At the r²SCAN level, VWCo2Ge2 (Pmn21) shows an average bond length from W to its 11 closest atoms of 2.719 Å.